At the PBEsol level, a silicon substitutional on arsenic in Sn2NaAs2 in R-3m (site fraction 1/14) (remark: doubtful: it includes the strain energy of another functional's geometry) shows a substitution energy of 1.35 eV.

According to LDA, a selenium substitutional on sulfur (site 2 of 2) in 4H-ZnS (site fraction 1/16) has a substitution energy of 0.56 eV.

At the PBEsol level, a platinum substitutional on silver in chalcopyrite InAgS2 (site fraction 1/8) shows a substitution energy of 1.41 eV.

According to LDA, lead at a substitutional site in Cu (site fraction 1/27) (remark: doubtful: it includes the strain energy of another functional's geometry) has a substitution energy of 1.96 eV.

According to PET-OMat-S (machine-learned potential), a tin substitutional on aluminum (4-fold site) in Al3ScC3 in P6_3/mmc (site fraction 1/18) has a substitution energy of 2.59 eV.

According to MACE-MPA-0+D3(BJ) (machine-learned potential), an antimony substitutional on selenium in ordered Mg0.5Zn0.5S0.5Se0.5 in P3m1 (site fraction 1/9) has a substitution energy of 2.62 eV.

According to SevenNet-l3i5 (machine-learned potential), a nitrogen substitutional on oxygen in cubic Ag2O in Pn-3m (site fraction 1/8) has a substitution energy of 2.88 eV.

At the PET-OMat-S (machine-learned potential) level, an aluminum substitutional on silicon in wurtzite Si0.5Ge0.5 (site fraction 1/18) shows a substitution energy of 0.23 eV.

At the PET-MAD-S 1.6 (machine-learned potential) level, a carbon substitutional on nitrogen (next to 6 W) in W2TaN3 in P-6m2 (site fraction 1/12) shows a substitution energy of -0.29 eV.

At the r2SCAN+rVV10 level, a lead substitutional on gallium in Ga2InScO6 in P-3m1 (site fraction 1/6) shows a substitution energy of 4.24 eV.

According to PET-OMat-S+D3(BJ) (machine-learned potential), a chlorine substitutional on sulfur in SnHfSSe3 in P3m1 (site fraction 1/4) has a substitution energy of -0.57 eV.

At the PET-OMat-S (machine-learned potential) level, a gallium substitutional on tin (site 1 of 2) in Sn2CdBeP4 in I-4 (site fraction 1/8) shows a substitution energy of -0.26 eV.

According to PBEsol, Ge substituting for As (next to 1 Al, 1 As and 2 Ga) in GaAlAs2 in P2/m (1 in 16) has a substitution energy of 0.88 eV.

At the PW91 level, P substituting for N (next to 6 Nb) in Nb2WCN2 in P3m1 (1 in 8) (remark: doubtful: it includes the strain energy of another functional's geometry) shows a substitution energy of 3.14 eV.

According to LDA, a tungsten substitutional on niobium in NbTaO5 in Pm (site fraction 1/4) (remark: doubtful: it includes the strain energy of another functional's geometry) has a substitution energy of 2.06 eV.

According to r2SCAN, an antimony substitutional on titanium in TiZn2O4 in P4_322 (site fraction 1/4) (remark: doubtful: two programs disagree under PBEsol) has a substitution energy of 6.23 eV.

According to SevenNet-l3i5 (machine-learned potential), a gallium substitutional on zinc in kesterite-type ZnCu2SiSe4 (site fraction 1/4) has a substitution energy of 0.39 eV.

According to rev-vdW-DF2, a zinc substitutional on cadmium in CdCl2 in C2/m (site fraction 1/12) has a substitution energy of 0.06 eV.

According to SevenNet-l3i5 (machine-learned potential), an aluminum substitutional on silicon in 3C-SiC (site fraction 1/27) has a substitution energy of 0.66 eV.

According to PBE, Ga substituting for Zn in Mg3ZnO4 in P4/mmm (1 in 4) has a substitution energy of 1.12 eV.

At the r2SCAN level, Mn substituting for Ti in HfTiGe2Si2 in F222 (1 in 6) shows a substitution energy of 1.81 eV.

At the PBE level, a sulfur substitutional on tellurium (site 3 of 4) in ordered CdSe0.2Te0.8 in Cm (site fraction 1/12) shows a substitution energy of -0.21 eV.

At the PBE+D4 level, Mg substituting for Al in GaAlInP3 in P3m1 (1 in 4) (remark: doubtful: it includes the strain energy of another functional's geometry) shows a substitution energy of 0.96 eV.

According to SevenNet-l3i5 (machine-learned potential), Na substituting for Sr in Sr2TiTaO6 in P4/mmm (1 in 8) has a substitution energy of 1.30 eV.

At the PBEsol level, S substituting for N in wurtzite GaN in P63mc (1 in 18) shows a substitution energy of 2.43 eV.

At the PBEsol level, a phosphorus substitutional on oxygen (next to 2 Mg and 4 Zn) in ordered Mg0.25Zn0.75O in Pm-3m (site fraction 1/16) shows a substitution energy of 6.48 eV.

At the r2SCAN level, a germanium substitutional on aluminum in AlGa3In2As6 in P3m1 (site fraction 1/4) shows a substitution energy of 1.70 eV.

At the PBE+D3 level, Pb substituting for Ga in In3GaSe2S2 in P3m1 (under -3% of biaxial strain in the (0001) plane, 1 in 4) (remark: doubtful: it includes the strain energy of another functional's geometry) shows a substitution energy of 1.50 eV.

According to SevenNet-l3i5 (machine-learned potential), a magnesium substitutional on gallium (site 2 of 2) in AlGaInAs3 in Cm (site fraction 1/6) has a substitution energy of -0.31 eV.

At the LDA level, a titanium substitutional on tin (site 2 of 3) in ordered Sn0.75Ge0.25O2 in P2 (site fraction 1/6) shows a substitution energy of -4.68 eV.

According to PET-MAD-S 1.6 (machine-learned potential), vanadium at a substitutional site in α-Ta (site fraction 1/32) has a substitution energy of 0.04 eV.

According to PBEsol, a phosphorus substitutional on silicon (site 5 of 5) in CSi5 in P-6m2 (site fraction 1/30) has a substitution energy of -0.35 eV.